Calculated properties

Calculations on holes in Sb4Te3 (R-3m) with HSE06+SOC yield a highest power factor over relaxation time (300 K) of 13 ×10¹⁰ W/(m K² s), a highest power factor over relaxation time (600 K) of 31 ×10¹⁰ W/(m K² s) and a highest power factor over relaxation time (900 K) of 35 ×10¹⁰ W/(m K² s).
With r2SCAN+SOC, we obtain for holes in cubic Zn$_{4}$B$_{6}$O$_{13}$ (I$\bar{4}$3m) a highest power factor over relaxation time (300 K) of 22 ×10¹⁰ W/(m K² s), a highest power factor over relaxation time (600 K) of 25 ×10¹⁰ W/(m K² s) and a highest power factor over relaxation time (900 K) of 24 ×10¹⁰ W/(m K² s).
Calculations on conduction-band electrons in orthorhombic YCuHfS$_{4}$ (Imma) with r2SCAN+SOC (remark: The undoped crystal's own electrons and holes change the coefficient by 10 μV/K or more up to 10¹⁹ per cm³ at 600 K and up to 10¹⁹ at 900 K, and the second set's often at heavier doping and lower temperature too. Those values hang on the gap, and on giving electrons and holes the same relaxation time. r2SCAN usually makes a gap too narrow. HSE06 gives these bands a gap of 0.99 eV) yield a highest power factor over relaxation time (300 K) of 2.3 ×10¹⁰ W/(m K² s), a highest power factor over relaxation time (600 K) of 9.4 ×10¹⁰ W/(m K² s) and a highest power factor over relaxation time (900 K) of 21 ×10¹⁰ W/(m K² s).
Calculations on holes in t-Se with r2SCAN+SOC (remark: The undoped crystal's own electrons and holes change the coefficient by 10 μV/K or more up to 10¹⁸ per cm³ at 900 K, and the second set's often at heavier doping and lower temperature too. Those values hang on the gap, and on giving electrons and holes the same relaxation time. r2SCAN usually makes a gap too narrow. HSE06 gives these bands a gap of 1.54 eV) yield a highest power factor over relaxation time (300 K) of 40 ×10¹⁰ W/(m K² s), a highest power factor over relaxation time (600 K) of 71 ×10¹⁰ W/(m K² s) and a highest power factor over relaxation time (900 K) of 96 ×10¹⁰ W/(m K² s).
Calculations on holes in langasite-type La$_{3}$Ga$_{5}$ZrO$_{14}$ with HSE06+SOC yield a highest power factor over relaxation time (300 K) of 15 ×10¹⁰ W/(m K² s), a highest power factor over relaxation time (600 K) of 16 ×10¹⁰ W/(m K² s) and a highest power factor over relaxation time (900 K) of 16 ×10¹⁰ W/(m K² s).
Calculations on holes in orthorhombic BiInSe$_{3}$ (Cmc2$_{1}$) with r2SCAN+SOC (remark: The undoped crystal's own electrons and holes change the coefficient by 10 μV/K or more up to 10¹⁸ per cm³ at 900 K, and the second set's often at heavier doping and lower temperature too. Those values hang on the gap, and on giving electrons and holes the same relaxation time. r2SCAN usually makes a gap too narrow. HSE06 gives these bands a gap of 1.15 eV) yield a highest power factor over relaxation time (300 K) of 16 ×10¹⁰ W/(m K² s), a highest power factor over relaxation time (600 K) of 33 ×10¹⁰ W/(m K² s) and a highest power factor over relaxation time (900 K) of 43 ×10¹⁰ W/(m K² s).
With r2SCAN+SOC, we obtain for holes in monoclinic K$_{2}$TiHF$_{7}$ (P2$_{1}$/m) (remark: The holes are so heavy that they may hop rather than move in bands, which the calculation assumes) a highest power factor over relaxation time (300 K) of 7.8 ×10¹⁰ W/(m K² s), a highest power factor over relaxation time (600 K) of 5.8 ×10¹⁰ W/(m K² s) and a highest power factor over relaxation time (900 K) of 4.5 ×10¹⁰ W/(m K² s).
With r2SCAN+SOC, we obtain for holes in Cu₂HgSnTe₂Se₂ (C2) (remark: The undoped crystal's own electrons and holes change the coefficient by 10 μV/K or more up to 10¹⁹ per cm³ at 300 K, up to 10²⁰ at 600 K and up to 10²⁰ at 900 K, and the second set's often at heavier doping and lower temperature too. Those values, of which some even have their sign reversed, hang on the overlap, and on giving electrons and holes the same relaxation time. r2SCAN can close a real gap. HSE06 gives these bands a gap of 0.27 eV) a highest power factor over relaxation time (with a coefficient of at least 100 microvolt per K, 300 K) of 4.8 ×10¹⁰ W/(m K² s) and a highest power factor over relaxation time (with a coefficient of at least 100 microvolt per K, 600 K) of 27 ×10¹⁰ W/(m K² s).
Calculations on conduction-band electrons in monoclinic BaAgAuSiTe$_{4}$ (C2) with HSE06+SOC yield a highest power factor over relaxation time (with a coefficient of at least 100 microvolt per K, 900 K) of 15 ×10¹⁰ W/(m K² s).
With r2SCAN+SOC, we obtain for conduction-band electrons in stetindite (CeSiO$_{4}$) (remark: The undoped crystal's own electrons and holes change the coefficient by 10 μV/K or more up to 10¹⁸ per cm³ at 900 K, and the second set's often at heavier doping and lower temperature too. Those values hang on the gap, and on giving electrons and holes the same relaxation time. r2SCAN usually makes a gap too narrow. HSE06 gives these bands a gap of 3.09 eV; The electrons are so heavy that they may hop rather than move in bands, which the calculation assumes) a highest power factor over relaxation time (300 K) of 6.0 ×10¹⁰ W/(m K² s), a highest power factor over relaxation time (600 K) of 4.3 ×10¹⁰ W/(m K² s) and a highest power factor over relaxation time (900 K) of 3.2 ×10¹⁰ W/(m K² s).
With HSE06+SOC, we obtain for conduction-band electrons in monoclinic C$_{2}$H$_{2}$N$_{8}$O$_{3}$Pb (C2/c) a highest power factor over relaxation time (300 K) of 8.5 ×10¹⁰ W/(m K² s), a highest power factor over relaxation time (600 K) of 12 ×10¹⁰ W/(m K² s) and a highest power factor over relaxation time (900 K) of 12 ×10¹⁰ W/(m K² s).
With r2SCAN+SOC, we obtain for holes in rhombohedral LiTi$_{2}$(PO$_{4}$)$_{3}$ (R$\bar{3}$c) a highest power factor over relaxation time (300 K) of 7.3 ×10¹⁰ W/(m K² s), a highest power factor over relaxation time (600 K) of 16 ×10¹⁰ W/(m K² s) and a highest power factor over relaxation time (900 K) of 20 ×10¹⁰ W/(m K² s).